Simulation summary

Q: What does DFT-r2SCAN give for an O atom (bonded to 3 In and 1 Zn; 3.33 Å from the defect) at an O vacancy (charge +2; the missing O was bonded to 2 In and 1 Zn; nearest metals In at 2.2 Å, Zn at 2.5 Å, Ga at 2.9 Å, In at 3.4 Å and Zn at 3.5 Å) in amorphous phase of InGaZnO4 (3 K/ps quench) (remark: not checked against measurements; a learned potential made the glass; without the cell's charged background, about 0.2 eV higher per unit of positive charge; with the core hole its sign may differ)?
A: The initial-state contribution to the O 1s binding energy shift from the average over O atoms in the defect-free film is -0.09 eV and the change in the atom's initial-state O 1s binding energy on introducing the defect is 0.25 eV.